Task: estimate the HSE06 result for PbBa2Br3I3 (#143).
Answer: energy relative to the P-62m ordering -5.065 meV per atom